{"compound": "NaPO3NH3", "space_group": "P63", "method": "DFT-r2SCAN", "specific heat at constant volume at 298 K [J/(g K)]": 0.950}
{"compound": "Cu2ZnGeSe2S2", "space_group": "Pmn21", "method": "DFT-r2SCAN", "specific heat at constant volume at 298 K [J/(g K)]": 0.379}
{"compound": "Ca3GaN3", "space_group": "Cmcm", "method": "DFT-r2SCAN", "specific heat at constant volume at 298 K [J/(g K)]": 0.619}
{"compound": "orthorhombic CsK₄I₅", "space_group": "No. 71", "method": "r²SCAN+rVV10", "specific heat at constant volume at 298 K [J/(g K)]": 0.267}
{"compound": "rhombohedral SrBi₂Se₄", "space_group": "No. 166", "method": "r²SCAN+rVV10", "specific heat at constant volume at 298 K [J/(g K)]": 0.207}
{"compound": "rhombohedral RbAuF₆", "space_group": "No. 148", "method": "DFT-r2SCAN", "specific heat at constant volume at 298 K [J/(g K)]": 0.419}
{"compound": "rhombohedral SnSe₂", "space_group": "No. 166", "method": "r²SCAN+rVV10", "specific heat at constant volume at 298 K [J/(g K)]": 0.259}
{"compound": "cubic In₃GaP₄", "space_group": "No. 215", "method": "DFT-r2SCAN", "specific heat at constant volume at 298 K [J/(g K)]": 0.332}
{"compound": "monoclinic CaAg₂MgF₆", "space_group": "No. 14", "method": "DFT-r2SCAN", "specific heat at constant volume at 298 K [J/(g K)]": 0.560}
{"compound": "Cu2In2O5", "space_group": "Pna21", "method": "DFT-r2SCAN", "specific heat at constant volume at 298 K [J/(g K)]": 0.410}
{"compound": "C18H20CoN4O6", "space_group": "P-1", "method": "r²SCAN+rVV10", "specific heat at constant volume at 298 K [J/(g K)]": 1.02}
{"compound": "tetragonal Sr₃CaMn₂O₈", "space_group": "No. 99", "method": "r²SCAN+U", "specific heat at constant volume at 298 K [J/(g K)]": 0.521}
{"compound": "monoclinic K₄Fe₂O₅", "space_group": "No. 14", "method": "r²SCAN+U", "specific heat at constant volume at 298 K [J/(g K)]": 0.669}
{"compound": "monoclinic Mg₂Cd₂Te₃Se", "space_group": "No. 5", "method": "r²SCAN+rVV10", "specific heat at constant volume at 298 K [J/(g K)]": 0.259}
{"compound": "monoclinic AgInF₄", "space_group": "No. 14", "method": "DFT-r2SCAN", "specific heat at constant volume at 298 K [J/(g K)]": 0.442}
{"compound": "LiMnBO3", "space_group": "P-6", "method": "r²SCAN+U", "specific heat at constant volume at 298 K [J/(g K)]": 0.815}
{"compound": "BaSrCu2Se2F2", "space_group": "P4mm", "method": "DFT-r2SCAN", "specific heat at constant volume at 298 K [J/(g K)]": 0.346}
{"compound": "orthorhombic Rb₂AgBrF₈", "space_group": "No. 71", "method": "DFT-r2SCAN", "specific heat at constant volume at 298 K [J/(g K)]": 0.516}
{"compound": "monoclinic Ca₂SnO₂S₂", "space_group": "No. 12", "method": "DFT-r2SCAN", "specific heat at constant volume at 298 K [J/(g K)]": 0.508}
{"compound": "Sr2Ag2TeSeF2", "space_group": "P4mm", "method": "DFT-r2SCAN", "specific heat at constant volume at 298 K [J/(g K)]": 0.300}
{"compound": "orthorhombic Ba₃GaS₄Cl", "space_group": "No. 62", "method": "r²SCAN+rVV10", "specific heat at constant volume at 298 K [J/(g K)]": 0.326}
{"compound": "orthorhombic LaAuO₃", "space_group": "No. 57", "method": "DFT-r2SCAN", "specific heat at constant volume at 298 K [J/(g K)]": 0.262}
{"compound": "monoclinic Ra₂MnCl₆", "space_group": "No. 14", "method": "r²SCAN+U+rVV10", "specific heat at constant volume at 298 K [J/(g K)]": 0.300}
{"compound": "half-Heusler ScPdSb", "space_group": "No. 216", "method": "DFT-r2SCAN", "specific heat at constant volume at 298 K [J/(g K)]": 0.260}
{"compound": "cubic Ba₂AgSb", "space_group": "No. 225", "method": "r²SCAN+rVV10", "specific heat at constant volume at 298 K [J/(g K)]": 0.196}
{"compound": "rhombohedral Cu₃Zn(OH)₆Cl₂", "space_group": "No. 166", "method": "DFT-r2SCAN", "specific heat at constant volume at 298 K [J/(g K)]": 0.655}
{"compound": "Ag2HgGeTe2S2", "space_group": "C2", "method": "r²SCAN+rVV10", "specific heat at constant volume at 298 K [J/(g K)]": 0.234}
{"compound": "BaTi6O13", "space_group": "P-1", "method": "DFT-r2SCAN", "specific heat at constant volume at 298 K [J/(g K)]": 0.589}
{"compound": "NdPO4", "space_group": "P21/c", "method": "DFT-r2SCAN", "specific heat at constant volume at 298 K [J/(g K)]": 0.419}
{"compound": "orthorhombic BaCuScTe₂Se", "space_group": "No. 63", "method": "r²SCAN+rVV10", "specific heat at constant volume at 298 K [J/(g K)]": 0.250}
{"compound": "trigonal ZnTiTeO₆", "space_group": "No. 163", "method": "DFT-r2SCAN", "specific heat at constant volume at 298 K [J/(g K)]": 0.488}
{"compound": "half-Heusler TaCoSn", "space_group": "F-43m", "method": "DFT-r2SCAN", "specific heat at constant volume at 298 K [J/(g K)]": 0.194}